Simulation summary

[r²SCAN] RhIrGa2 [No. 123]: C_abs/V of a small sphere in water (400–700 nm) = 14 μm²/μm³, C_abs/V of a small sphere in water (700–1350 nm) = 6.9 μm²/μm³
[r²SCAN] Fe4Zn [No. 87]: formation enthalpy = 0.02 eV/atom